First-principles data

formula; symmetry; system; method; remark; result; lab value
Sc5CuS8; F-43m; -; r2SCAN; -; "mean phonon frequency (Cu) 103 cm-1; mean phonon frequency (Sc) 214 cm-1; mean phonon frequency (S) 240 cm-1"; -
Mg2Ge3O8; C2/m; -; r2SCAN; -; "mean on site force constant (Mg) 162 N/m; mean on site force constant (Ge) 463 N/m; mean on site force constant (O) 266 N/m"; -
thiospinel FeLu2S4; -; -; r2SCAN; without LO-TO splitting; highest zone-center phonon frequency 347 cm-1; -
Ba2TeO5; C2/c; free holes; r²SCAN + spin-orbit coupling; The holes are so heavy that they may hop rather than move in bands, which the calculation assumes; "Seebeck coefficient at 900 K (doping 1e+18 per cm³) 861 μV/K; Seebeck coefficient at 900 K (doping 1e+19 per cm³) 662 μV/K; Seebeck coefficient at 900 K (doping 1e+20 per cm³) 464 μV/K; Seebeck coefficient at 900 K (doping 1e+21 per cm³) 266 μV/K"; -
NaBa3NbO6; R-3c; -; r2SCAN; -; "nearest neighbours (Nb–O) 2.02 Å; nearest neighbours (Na–O) 2.45 Å; nearest neighbours (Ba–O) 2.70 Å"; -
AgPSe3; C2/m; -; r²SCAN and r²SCAN+rVV10; -; static dielectric constant 13.3; -
AlGaCu2Te4; I-42m; -; r²SCAN+rVV10; -; "nearest neighbours (Cu–Te) 2.55 Å; nearest neighbours (Al–Te) 2.64 Å; nearest neighbours (Ga–Te) 2.65 Å"; -
Cu2ZnMnS4; I-42m; -; r2SCAN; -; "rms displacement at 298 K (S, c) 0.106 Å; rms displacement at 298 K (S, perpendicular to c) 0.107 Å"; -
SnZrSe4; Imm2; -; r²SCAN+rVV10 and r²SCAN; signs depend on the cell's orientation; "piezoelectric stress coefficient (e15) 0.05 C/m²; piezoelectric stress coefficient (e24) 0.03 C/m²; piezoelectric stress coefficient (e31) -0.15 C/m²; piezoelectric stress coefficient (e32) 0.31 C/m²; piezoelectric stress coefficient (e33) 0.56 C/m²"; -
LaNiP; P63/mmc; -; r2SCAN; -; "rms displacement along one axis at 0 K (La) 0.035 Å; rms displacement along one axis at 0 K (Ni) 0.045 Å; rms displacement along one axis at 0 K (P) 0.049 Å"; -
Pd3NiZrHf2As4; Pm; -; r²SCAN + spin-orbit coupling; The undoped crystal's own electrons and holes change the coefficient by 10 μV/K or more up to 10²⁰ per cm³ at 300 K, up to 10²¹ at 600 K and up to 10²¹ at 900 K, and the second set's often at heavier doping and lower temperature too. Those values, of which some even have their sign reversed, hang on the overlap, and on giving electrons and holes the same relaxation time. r2SCAN can close a real gap. HSE06 gives these bands no gap; "undoped conductivity over relaxation time (third, 300 K) 6.4 ×10¹⁸ per Ω m s; undoped conductivity over relaxation time (third, 600 K) 7.4 ×10¹⁸ per Ω m s; undoped conductivity over relaxation time (third, 900 K) 9.2 ×10¹⁸ per Ω m s"; -
HfP2S6; Fdd2; conduction-band electrons; r²SCAN + spin-orbit coupling; -; "highest power factor over relaxation time (300 K) 9.2 ×10¹⁰ W/(m K² s); highest power factor over relaxation time (600 K) 12 ×10¹⁰ W/(m K² s); highest power factor over relaxation time (900 K) 12 ×10¹⁰ W/(m K² s)"; -
Pd3S; Cmcm; free holes; r²SCAN + spin-orbit coupling; The undoped crystal's own electrons and holes change the coefficient by 10 μV/K or more up to 10²¹ per cm³ at 300 K, up to 10²¹ at 600 K and up to 10²¹ at 900 K, and the second set's often at heavier doping and lower temperature too. Those values, of which some even have their sign reversed, hang on the overlap, and on giving electrons and holes the same relaxation time. r2SCAN can close a real gap. HSE06 gives these bands no gap; "Seebeck coefficient at 300 K (doping 1e+18 per cm³) 1 μV/K; Seebeck coefficient at 300 K (doping 1e+19 per cm³) 1 μV/K; Seebeck coefficient at 300 K (doping 1e+20 per cm³) 2 μV/K; Seebeck coefficient at 300 K (doping 1e+21 per cm³) 11 μV/K"; -
orthorhombic SiP; Cmc21; calculated at 600 K; r²SCAN+rVV10; -; "cubic forces at classical thermal displacements percent of harmonic 19; four phonon percent of heat carrying phonons scattering 11; tunnelling percent of conductivity 1"; -
alpha-SbO2; -; -; r2SCAN; -; formation energy -1.50 eV/atom; formation enthalpy = -907.5 kJ/mol for Sb2O4 (cervantite, 298.15 K)
BiNi2ScO6; R3; at 600 K; r²SCAN+U; -; "lattice thermal conductivity 4.9 W/(m K); isotopically pure lattice thermal conductivity 4.9 W/(m K); lattice thermal conductivity in 100 nm grains 3.1 W/(m K); lattice thermal diffusivity 1.4 mm²/s; isochoric heat capacity 3.41 MJ/(m³ K); heat capacity weighted anharmonic linewidth percent of frequency 3.3"; -